{"compound": "rhombohedral ordered Cs0.5K0.5H", "space_group": "R3m", "method": "HSE06 hybrid DFT", "V/N [Å3/atom]": 27.3}
{"compound": "tetragonal ordered K0.5Na0.5InSi", "space_group": "P4mm", "method": "vdW-DF2", "ΔEf [eV/atom]": 0.06}
{"compound": "hexagonal gallium nitride", "space_group": "P6_3/mmc", "method": "r2SCAN meta-GGA", "theoretical density [g/cc]": 7.211, "average nearest-neighbor distance [Å]": 2.129, "a [Å]": 2.972, "lattice constant c [Å]": 5.040, "closest interatomic contact involving gallium [Å]": 2.129, "measured": "GaN (wurtzite, P63mc): density = 6.15 g/cm³"}
{"compound": "Mg4RhAu", "space_group": "P4/mmm", "method": "PET-OMAD-S (machine-learned potential)", "V/N [Å3/atom]": 17.5}
{"compound": "orthorhombic ordered Sc0.75Ga0.25N", "space_group": "Pmmm", "system": "+2.4% biaxial strain in the (010) plane", "method": "PBEsol on HSE06 bands with spin–orbit coupling", "300 K electron mobility averaged over x, y and z [cm² V⁻¹ s⁻¹]": 301.1, "directionally averaged electron mobility in the plane of the applied strain at room temperature [cm² V⁻¹ s⁻¹]": 405.2, "electron drift mobility at room temperature, perpendicular to the strain plane [cm² V⁻¹ s⁻¹]": 92.76, "Tr(μh)/3 at room temperature [cm² V⁻¹ s⁻¹]": 142.5, "mean μp within the strained plane at room temperature [cm² V⁻¹ s⁻¹]": 128.5, "hole mobility μh normal to the plane of strain at room temperature [cm² V⁻¹ s⁻¹]": 170.6}
{"compound": "YCu4Zn2", "space_group": "I4/mmm", "method": "GGA-PBEsol", "V/N [Å3/atom]": 14.2}
{"compound": "tetragonal CuTiZr2", "space_group": "P4_2/mmc", "method": "WC", "remark": "doubtful: it includes the strain energy of another functional's geometry", "ΔEf [eV/atom]": 0.03}
{"compound": "cubic CmCo2", "space_group": "Fd-3m", "method": "r2SCAN meta-GGA", "remark": "not the ground state", "ΔEf [eV/atom]": -0.03}
{"compound": "tetragonal AlInNbHf", "space_group": "P4mm", "method": "r2SCAN meta-GGA", "theoretical density [g/cc]": 9.043, "average nearest-neighbor distance [Å]": 2.894, "a [Å]": 2.985, "lattice constant c [Å]": 8.513, "average of the 12 shortest interatomic distances from the Nb site [Å]": 2.969}
{"compound": "WFeCoSi", "space_group": "F-43m", "system": "on the lattice of NbFeCoSi", "method": "HSE06 hybrid DFT", "net magnetic moment μ [μB/atom]": 0.73}
{"compound": "KNa2Au3SbAs", "space_group": "R3m", "method": "N12-SX", "calculated E_gap [eV]": 0.38}
{"compound": "hexagonal ordered Hf0.5Ti0.5Al3", "space_group": "P-6m2", "method": "GGA-PBEsol", "elastic stiffness constant C33 [GPa]": 164.2, "elastic stiffness constant C44 [GPa]": 68.66, "Hill-averaged Poisson ratio": 0.250, "polycrystalline longitudinal sound velocity [km s⁻¹]": 6.262, "aggregate shear-wave velocity VS [km s⁻¹]": 3.616, "Debye characteristic temperature from elastic data [K]": 472.5}